DFT results

We ran r2SCAN on Bi_N in Nb₂N (space group P3̄1m, #162) (lowest-energy inequivalent site, rich limits bounded by the elemental phases or spontaneous vacancy formation, competing compounds not considered) (remark: not checked against measurements) and found that its solution energy (Nb-rich, Bi from bulk Bi) is 7.47 eV and its solution energy (N-rich, Bi from bulk Bi) is 10.63 eV.

When Sc,V co-doped antipolar orthorhombic Pbca HfO₂ with 6.25% Sc and 6.25% V on the cation sites (fully relaxed Hf₂₈Sc₂V₂O₆₄ supercell, one special quasi-random structure) is calculated with r²SCAN+rVV10, the effective coordination number of Sc is 6.8, the mean bond length of Sc is 2.158 Å, the effective coordination number of Hf is 6.8, the mean bond length of Hf is 2.128 Å, the effective coordination number of V is 5.9 and the mean bond length of V is 1.945 Å.

When the transfer of one hydrogen atom from AlH(CH₃)₂* to the surface, leaving Al(CH₃)₂*, on Cl-modified CoAl(110) (Al/Co-terminated, 6.6 preadsorbed Cl/nm²) (surface cell area 0.91 nm²) is calculated with optB88-vdW//rev-vdW-DF2 (remark: the same calculation in rev-vdW-DF2 missed its lab check on clean surfaces' barriers; it binds differently on the clean surface), the energy of the transition state less that on the clean surface, both relative to the gas is 0.69 eV.

When monoclinic (P21/c) Hf0.5Zr0.5O2 with Ho on 12.5% of the cation sites and compensating vacancies on 3.12% of the O sites (stress-free, one quasi-random Hf14Zr14Ho4O62 cell) is calculated with LDA (remark: not checked against measurements), the energy relative to the polar Pca21 phase is -15.2 meV per formula unit.

When a Ga atom (bonded to 4 O; 2.98 Å from the defect) at an O vacancy holding one H (charge +1; as H on metal; the missing O was bonded to 2 In and 1 Ga; nearest metals Ga at 1.9 Å, In at 2.7 Å, Ga at 3.0 Å, Ga at 3.2 Å and In at 3.2 Å) in amorphous In-Ga oxide (In:Ga = 1:2) is calculated with r2SCAN (remark: such values missed their lab check; a learned potential made the glass), the quadrupole coupling C_Q of ⁷¹Ga is 23.8 MHz and the field-gradient asymmetry η is 0.45.

We ran rev-vdW-DF2 on an ordered monolayer of the carboxylic acid C7H5F9O2 (R-COOH → RCOO* + ½ H2, R = 1H,1H,2H,2H-perfluorohexyl) on adsorbate-free Ru(0001) surface (coverage 3.17 molecules nm⁻², 2 per surface cell) (remark: not checked against measurements) and found that its reaction energy per molecule (from the uncoated surface and the gas, negative if favourable) is -1.70 eV, its reaction energy per area (from the uncoated surface and the gas, negative if favourable) is -5.4 eV/nm² and its work function of the uncoated surface is 5.33 eV.

When interstitial Ir in monoclinic HfO2 (space group P21/c) (charge +2, spin 1/2, about Ci symmetry, nucleus: Hf with 7 O at 2.04 to 2.25 Å and 1 Ir at 2.58 Å, 2.58 Å from the atom with the most spin, mean of 2 alike) is calculated with DD-PBE0 on HSE06 geometries (remark: hardly checked against measurements for such a metal; the isotropic part lacks core polarization), the isotropic ¹⁷⁷Hf hyperfine coupling a is -4.00 MHz and the axial ¹⁷⁷Hf hyperfine coupling b (A∥ = a + 2b) is 0.49 MHz.

When the reaction Al(CH3)3* → Al(CH3)2* + CH3* on Mo(321) precovered with 6.3 Br per nm² (1.11 nm² cell) is calculated with rev-vdW-DF2 (remark: this method missed its lab check on clean surfaces' barriers), the energy of the transition state relative to the gas-phase reactant is -0.54 eV.

We ran r2SCAN on P on Si's site next to a vacancy of O in ZrSiO4 (space group I41/amd) (charge +1) (remark: such values missed their lab check) and found that its initial-state O 1s binding-energy shift from the perfect crystal (one atom 1.9 Å from the defect's centre) is 0.87 eV, its initial-state O 1s binding-energy shift from the perfect crystal (mean over 2 atoms 2.1 Å from the defect's centre) is 0.72 eV, its initial-state O 1s binding-energy shift from the perfect crystal (mean over 2 atoms 2.9 Å from the defect's centre) is 0.34 eV, its initial-state O 1s binding-energy shift from the perfect crystal (mean over 2 atoms 3.0 Å from the defect's centre) is 0.41 eV, its initial-state O 1s binding-energy shift from the perfect crystal (one atom 3.1 Å from the defect's centre) is 0.60 eV and its initial-state Si 2p binding-energy shift from the perfect crystal (one atom 3.3 Å from the defect's centre) is 0.29 eV.

When an ordered monolayer of the aminosilane C10H16F9NSi (O-H* + R-SiMe2(NMe2) → O-SiMe2R* + HNMe2, R = 1H,1H,2H,2H-perfluorohexyl) on OH-saturated 4H-SiC(0001), each outermost Si carrying one OH (coverage 2.04 molecules nm⁻², 1 per surface cell) is calculated with rev-vdW-DF2 (remark: this kind of calculation missed its lab check; on the hexagonally stacked one of this polytype's two terraces), the monolayer thickness (from the uncoated surface's top atom to the molecules', not counting H) is 7.9 Å.

We ran r²SCAN+rVV10 on a surface O atom (bonded to H and Si, and to B of the adsorbate; donating an H bond to O; 0.1 Å below the adsorbate-free surface's top heavy atom) beside intact adsorbed BCl3 on α-quartz SiO₂(101̄0) with 7.6 vicinal OH/nm² (at a coverage of 0.76/nm²) and found that its bond length O-H is 1.05 Å, its bond length O-Si is 1.68 Å, its bond length O-B (to the adsorbate) is 1.54 Å and its hydrogen-bond length from H to its acceptor (donated to O) is 1.43 Å.

When the transition state for conversion of Sn(OH)Cl₃ and H₂O into Sn(OH)₂Cl₂ and HCl by homogeneous vapor-phase protonolysis (S = 0 pathway) is calculated with ωB97X-D3(BJ), the H-Cl distance (forming bond) is 1.49 Å and the H-Cl Mayer bond order (forming bond) is 0.60.